We ran one-shot HSE06 on r²SCAN+rVV10 orbitals and geometries on a free-standing (110) film of 6 cation layers cut from rutile (P42/mnm) TiO2 (2×1 cell, bare, doped with 1 Hf for Ti per 38 Å² cell, dopants in the second cation layer) (remark: not checked against measurements; the k-mesh can miss a band edge) and found that its ionisation potential of the dopant-side surface is 8.58 eV and its VBM depth below the far-side vacuum level is 8.30 eV.

When a layer of atomic N on the Si-terminated tetragonal WSi2(112) surface (9.7 N atoms/nm²) is calculated with BEEF-vdW on rescaled rev-vdW-DF2 geometries (remark: the same calculation in rev-vdW-DF2 missed its lab check on pure metals; the layer reconstructs the surface, and other reconstructions may be lower; metastable, as a structure with one of the layer's atoms under the surface lies lower), the E_ads per N atom vs. gas-phase NH3 − (3/2) H2, negative when exothermic is 0.16 eV.

We ran RPBE//rev-vdW-DF2 on the SiH3N(CH3)2* → SiH2N(CH3)2* + H* step on Si-terminated NiSi2(111) at a CO precoverage of 7.8 nm⁻² (supercell area of 1.15 nm²) (remark: the surface itself rearranges; an adsorbed state may be short-lived; the layer has a lower arrangement that the search missed; the layer is metastable; the reactant is unbound in this method, so this means little) and found that its activation barrier relative to the adsorbed reactant is 1.04 eV.

We ran r²SCAN+rVV10 on a C atom (in C2H5Zn; bonded to 3 H and C) of the adsorbed product of the step O-H* + ZnEt2 → O-ZnEt* + C2H6 on β-Si3N4(0001) with 6.0 OH and 6.0 NH per nm² (coverage 0.67 per nm²) (remark: the surface is metastable, as it has a lower form; the product may have lower forms) and found that its C–H bond length is 1.09 Å, its bond length d(C-C) is 1.53 Å and its vertical position with respect to the top non-H surface atom prior to adsorption is 2.8 Å.

When a Fe dopant on a La site (Fe_{La}) in hexagonal La2O3 (P-3m1, No. 164) (overall spin moment 6 μB when the defect charge is +3, 7 μB when it is +2, metastable arrangement when it is +3) is calculated with HSE06 hybrid DFT (remark: the same atoms are lower as another defect; may be a broken-symmetry spin state; the host also self-traps holes; such energies were too low in their lab check), the E_opt (vertical), hole photoionization to the valence band from charge +3 is 1.54 eV.

When those unreacted O-H bonds that were held in place (3 per cell) around the step O-H* + HfCl4 → O-HfCl3* + HCl on a-Al2O3 (7.2 OH/nm²) (1.1 nm² surface cell) is calculated with finite-field PBEsol (remark: not checked against measurements; one small patch, and a learned potential made the glass; other bonds also changed, which the equation doesn't show; the product may have lower forms; each bond is taken as a local mode), the post-reaction IR intensity summed over their stretching modes, with the field perpendicular to the surface is 54 km/mol.

When an extra Nb atom in amorphous Cu50Ta50 (relaxed from the largest voids, mean over sites) is calculated with RPBE on r²SCAN geometries (remark: not checked against measurements; a learned potential made the glass), the dissolution energy relative to bulk Nb is 0.63 eV.

We ran optB86b-vdW on r²SCAN geometries on Ir diffusion via vacancies in HfN (Fm-3m, No. 225) (Hf-substitutional, in a pair with V_Hf, rich limits at Δμ_i = 0 or zero vacancy formation energy, whichever is reached first, without other compounds) (remark: the same calculation in r2SCAN missed its lab check; diffusion in real samples may be far faster) and found that its diffusion activation energy at the equilibrium vacancy concentration under Hf-rich conditions is 4.39 eV and its diffusion activation energy at the equilibrium vacancy concentration under N-rich conditions is 2.73 eV.

When a pair made of an Y dopant on a Zr site and a Ti dopant on a Zr site (Y_{Zr}–Ti_{Zr}) in baddeleyite (ZrO2) (charge 0, spin 1/2, about C1 symmetry, nucleus: O with 3 Zr at 2.18 to 2.22 Å and 1 O at 2.33 Å, with the most spin) is calculated with PBEsol on HSE06 geometries (remark: a lower, rearranged state exists), the ¹⁷O isotropic hyperfine coupling constant is -28.7 MHz, the electron–nuclear dipolar coupling constant T for ¹⁷O (A∥ = A_iso + 2T) is -83.2 MHz, the quadrupolar coupling constant χ of oxygen-17 is -7.91 MHz and the net spin within the atom's Voronoi cell is 0.540 electrons.

When a pair made of a Sc dopant on a Ga site and a Mn dopant on a Ga site (Sc_{Ga}–Mn_{Ga}) in GaN (charge -1, spin 5/2, about Cs symmetry, nucleus: Ga with 4 N at 1.91 to 1.97 Å, 3.17 Å from the atom with the most spin) is calculated with r²SCAN on HSE06 geometries (remark: the isotropic part lacks core polarization; in a test radical the isotropic part was over 25% off the all-electron value), the ⁶⁹Ga isotropic hyperfine coupling is 9.70 MHz and the axial hyperfine coupling constant b of ⁶⁹Ga (with A∥ = a + 2b) is 0.60 MHz.

When an O atom (of a hydroxyl; neighbours Ga at 1.86 Å (which has 4 O), In at 2.11 Å (6 O); H at 1.001 Å; 1.0 Å from the defect) at interstitial H (charge -1; as a hydroxyl; nearest metals Ga at 2.2 Å, Ga at 2.3 Å, In at 2.7 Å, Ga at 3.3 Å and Ga at 3.6 Å) in amorphous ternary oxide containing indium and gallium in a mole ratio of 1 to 5 is calculated with HSE06 ΔSCF on r²SCAN geometries (remark: a learned potential made the glass; the structure isn't a minimum in HSE06; it may ionize in a larger cell; metals trap two of the electrons, and in HSE06 such forms are almost never as stable as charge +1; without the cell's charged background, about 0.2 eV higher per unit of positive charge), the O 1s binding energy relative to the average for oxygen in the defect-free film is 0.39 eV.

We ran RPBE//r²SCAN+rVV10 on the removal of one surface atom as Nb(g) on initially unpassivated niobium (110) surface with hydrogen adsorbed to an areal density of 3.3 atoms/nm² (0.92 nm² supercell) (remark: not checked against measurements; an upper bound) and found that its lowest removal energy found among the sites, with any ligands supplied by the surface is 7.62 eV.

We ran r²SCAN-D4/SMD//B3LYP-D4 on Si–O bond cleavage in Si(OSiH3)3-OSiH3 (a cluster model of SiO2) by H2PO4⁻ in aqueous solution (3 added explicit waters, c(etchant) = 1 mol/L, along the associative path) (remark: this method missed its lab check; the change with temperature is unreliable) and found that its lg(k/s⁻¹) per bond from Eyring theory at 80 °C and c(etchant) = 1 mol/L is 2.4 and its lg(k/s⁻¹) per bond from Eyring theory at 160 °C and c(etchant) = 1 mol/L is 2.3.

We ran PBEsol + non-self-consistent spin-orbit coupling on rescaled r²SCAN geometries on a self-supporting film (orientation (111), thickness 2.97 nm) of OsSi (Pm-3m, No. 221) (35 atomic planes, both outermost planes Si, [1-21] transport at 300 K) (remark: not checked against measurements) and found that its Sharvin conductance per width G_Sh/W at a Fermi-level offset of -0.2 eV is 16.0 G₀/nm, its Sharvin conductance per width G_Sh/W at a Fermi-level offset of -0.1 eV is 13.1 G₀/nm, its Sharvin conductance per width G_Sh/W at a Fermi-level offset of +0.1 eV is 10.0 G₀/nm and its Sharvin conductance per width G_Sh/W at a Fermi-level offset of +0.2 eV is 9.38 G₀/nm.

When Sr on Ga's site in β-Ga2O3 (C2/m) (on the 4i site with 6 O neighbours at a mean 2.00 Å) is calculated with HSE06 hybrid DFT, the strontium displacement from the lattice site in the +1 charge state is 0.34 Å.

We ran PBEsol on HSE06 geometries on an N dangling bond (backed by three Ga) (charge -1; 1.0 Å into the Al0.25Ga0.75N from the interface at the N face (000-1) of Al0.25Ga0.75N; nearest its centre are N at 0.0 Å, Ga at 1.9 Å and Ga at 1.9 Å) in a stack of Al2O3-covered Al0.25Ga0.75N(0001) (remark: atoms' shifts narrowly missed their lab check; one small model of the interface; the glass has partly ordered) and found that its O 1s ΔBE due to the defect (initial state, single atom, r = 3.5 Å from the defect centre) is -0.38 eV and its O 1s ΔBE due to the defect (initial state, single atom, r = 3.6 Å from the defect centre) is -0.41 eV.

When the product complex of the gas-phase ligand exchange Zr(N(CH3)2)4 + Si2H6 → ZrH(N(CH3)2)3 + CH3N(CH3)SiH2SiH3 (singlet state) is calculated with ωB97X-D3(BJ), the relative entropy at 298 K and 1 bar (vs. separated reactants) is -197.6 J/(mol K), the Zr···Si separation in the additional bonding contact between the reactants is 2.89 Å, the order of the additional zirconium-silicon bond between the two reacting species from Mayer analysis is 0.24, the Zr···H separation in the additional bonding contact between the reactants is 2.62 Å, the order of the additional zirconium-hydrogen bond between the two reacting species from Mayer analysis is 0.12 and the Hirshfeld charge of the first reactant fragment is 0.12 e.

When Ti_{i} diffusion in MoC (P-6m2, No. 187) is calculated with RPBE on r²SCAN geometries (remark: not checked against measurements), the migration barrier within the (001) plane is 2.00 eV, the E_m (3D) is 2.63 eV, the highest saddle-point energy along the Ti diffusion path relative to bulk Ti is 9.06 eV, the ΔE (true interstitial − most stable form, on a host atom's site) is 0.01 eV and the diffusion barrier between interstitial sites, excluding paths that rest on a host atom's site is 1.99 eV.

We ran DD-PBE0 on HSE06 geometries on a pair made of a S dopant on a N site and a C dopant on a N site (S_{N}–C_{N}) in AlN (charge +1, spin 1/2, about Cs symmetry, nucleus: Al with 4 N at 1.88 to 1.90 Å, 4.76 Å from the atom with the most spin, mean of 2 alike) and found that its aluminum-27 nuclear quadrupole coupling eQV_zz/h is 2.49 MHz and its net spin within the atom's Voronoi cell is 0.004 electrons.

We ran r2SCAN meta-GGA on zinc and tungsten co-doped GaN, hexagonal BN-like polymorph with planarity enforced, 6.25% and 2.08% of cation sites respectively (stress-free, Ga44Zn3WN48 SQS supercell, one configuration) (remark: not checked against measurements) and found that its energy relative to the wurtzite phase is 435.7 meV per formula unit.

We ran r²SCAN+rVV10 on a free-standing (111) film of 6 cation layers cut from polar orthorhombic (Pca21) HfO2 (polar axis c, with 1 × (OH⁻ added on the positive face and H⁺ added on the negative face), doped with 2 La for Hf and 1 O vacancy per 45 Å² cell, dopants in the middle layers) (remark: not checked against measurements) and found that its reaction energy for La doping that consumes hexagonal La2O3 and yields monoclinic HfO2 is 0.501 eV per La.

When the band of the Zn-O stretch of O bonded to two Ga and two Zn (mixed with the Zn-C stretch of CH2 bonded to C and Zn; one mode per cell) at the reacting site after the step O-H* + ZnEt2 → O-ZnEt* + C2H6 on a-InGaZnO4 (6.9 OH/nm²) (1.2 nm² surface cell) is calculated with rev-vdW-DF2 (remark: not checked against measurements; one small patch, and a learned potential made the glass; the product may have lower forms), the IR intensity per cell with the field normal to the surface is 4.3 km/mol.

When gaseous SbF (name: antimony monofluoride) is calculated with G0W0@ωB97X-D3(BJ)//ωB97X-D3(BJ) (remark: not checked against measurements), the ionisation energy of occupied level 1, counted from the highest, degenerate levels grouped is 8.9 eV, the ionisation energy of occupied level 2, counted from the highest, degenerate levels grouped is 13.2 eV, the ionisation energy of occupied level 3, counted from the highest, degenerate levels grouped is 14.2 eV, the ionisation energy of occupied level 4, counted from the highest, degenerate levels grouped is 14.2 eV, the ionisation energy of occupied level 5, counted from the highest, degenerate levels grouped is 14.7 eV and the ionisation energy of occupied level 6, counted from the highest, degenerate levels grouped is 17.3 eV.

When the Hf-O hydrolysis step in acidic wet etching of HfO2 (modeled by the HfF3-OHf(OH)3 cluster) with aqueous H3O⁺ (3 additional explicit water molecules, 1 M etchant, hydrolysis) is calculated with LC-ωPBE-D3(BJ)/SMD//B3LYP-D4 (remark: this method missed its lab check; the metal has fewer neighbors than in many solids, so may react far more easily than its film; the metal may hold too few waters; ωB97M-V's barriers on metals are below measured ones; forms with a further bridge, which can be much lower, were left out), the activation free energy at 25 °C (largest rise from the reactants or any earlier minimum) is 71.2 kJ/mol and the lg(k/s⁻¹) per bond from Eyring theory at 25 °C and c(etchant) = 1 mol/L is 0.3.